Simulation summary

According to GGA-PBEsol, AlAs₂Ga₃Sb₂ [Pmm2] (+1.6% biaxial strain parallel to (100)) has a strain energy per atom of 4.291 meV/atom and an average in-plane normal stress (+ tensile, − compressive) of 1.605 GPa.

At the vdW-DF2 level, GaIn₂P₃ [I4̄m2] (-2.25% biaxial strain parallel to (001)) shows an atomic volume of 26.2 Å3/atom.

According to PET-OMat-S (machine-learned potential), CuNiZnZr [F4̄3m] has a Hill shear modulus of 26.24 GPa, a Hill-averaged Young's modulus of 73.86 GPa, an elastic stiffness c11 of 156.3 GPa, an elastic stiffness c12 of 121.7 GPa, an elastic stiffness c44 of 34.66 GPa and a ν (Hill average) of 0.408.

According to RPA@r²SCAN, BaN₂Sn [I4̄2d] has a formation energy per atom of -0.41 eV atom⁻¹.

According to GGA-PBEsol, NbTa₅ [P4/mmm] has a lowest zone-center optical phonon frequency (negative if imaginary) of 57.61 1/cm.

According to HSE, chalcopyrite CuGaS₂ has a calculated density of 4.324 g/cm^3, an average nearest-neighbor distance of 2.301 Å, a cell length a of 5.365 Å, a unit cell dimension c of 10.53 Å and an average nearest-neighbor distance around S (CN = 4) of 2.309 Å. As measured, it has a density of 4.45 g/cm³ (single crystal) and a = 5.36, c = 10.49 Å (chalcopyrite, 298 K).

According to r²SCAN, Bi₂CsRbS₄ [C2] (under +2.4% shear between [100] and [010]) (remark: without LO-TO splitting) has a highest Γ-point phonon frequency of 305 1/cm.

At the r²SCAN level, TaVGe [Imma] (remark: without LO-TO splitting) shows a highest Γ-point phonon frequency of 425 1/cm.

At the r²SCAN level, Mg5S2SeTe2 [R3m] shows a calculated density of 3.134 g/cm^3, an average nearest-neighbor distance of 2.564 Å, a cell length a of 4.272 Å, a unit cell dimension c of 52.28 Å and an average distance from the Mg site to its 4 nearest neighbors of 2.622 Å.

At the PET-OMAD-S (machine-learned potential) level, Al₃AsP₂ [Imm2] shows a θ_D from the mean sound velocity of 449.6 K.

At the rev-vdW-DF2 level, ScRhTe [F-43m] shows a lowest zone-center optical phonon frequency (negative if imaginary) of 171.2 1/cm.

At the HSE06+D3(BJ) level, Hf2TiS3Se3 [P3m1] shows a calculated direct band gap of 1.131 eV.

According to r²SCAN-L, Ag₂KSbSe₄ [I4̄2m] (-0.5% biaxial strain parallel to (100)) has a strain energy per atom of -6.355 meV/atom and an average in-plane normal stress (+ tensile, − compressive) of 0.463 GPa.

According to r²SCAN+SOC, NbRhPtPd [I-4m2] has an atomic volume of 15.1 Å3/atom.

At the r²SCAN level, Bi₄MgO₈ [P1̄] (+2% biaxial strain parallel to (001)) shows a calculated direct band gap of 1.172 eV.

At the DD-r²SCANH+SOC level, Br₄Cs₄FrH [I4/m] (under uniaxial strain of +3% in the [100] direction) shows a calculated direct band gap of 5.844 eV.

At the HSE level, Sn2GeSi [Pmm2] (at 2 GPa) shows a density of states N(E) averaged over approximately E_F ± 0.2 eV of 0.013 states/eV per atom.

At the HSE level, SnGeSSe [R3m] (at 1.5 GPa) shows a calculated direct band gap of 0.399 eV.

According to PET-OMat-S (machine-learned potential), As₂Ga₄InSb₃ [R3m] (under uniaxial strain of -0.75% in the [0001] direction) (remark: without LO-TO splitting) has a highest Γ-point phonon frequency of 242 1/cm.

At the OFR2 level, NiTi₂Zr [P4/mmm] shows an atomic volume of 16.3 Å3/atom.

At the r²SCAN level, TiRu3Al2 [Cmmm] shows a calculated energy band gap of 0.00 eV.

According to GGA-PBEsol, Pd5PtAg2 [Immm] has a density of states N(E) averaged over approximately E_F ± 0.4 eV of 1.042 states/eV per atom, a Hill shear modulus of 65.92 GPa, a Hill-averaged Young's modulus of 177.5 GPa, a max. Γ phonon freq. (computed cell) of 232.2 1/cm, a ΔE_mix vs. Cmmm Pd₃Ag and Cmmm Pt₃Ag of -17.14 meV/atom and a ν (Hill average) of 0.346.

According to PET-OMat-S+D3(BJ) (machine-learned potential), CdMg₂S₂Se₄Zn₃ [P1] has a Hill shear modulus of 20.75 GPa, a Hill-averaged Young's modulus of 55.72 GPa, a max. Γ phonon freq. (computed cell) of 359.6 1/cm, a ΔE_mix vs. Cmc21 MgCd₂SSe₂ and Cmc21 MgZn₂SSe₂ of 3.316 meV/atom, a ν (Hill average) of 0.343 and a longitudinal sound velocity v_l (polycrystalline) of 4.469 km s⁻¹.

At the r²SCAN level, Ga₂InNSb₂ [Cm] shows an atomic volume of 23.4 Å3/atom.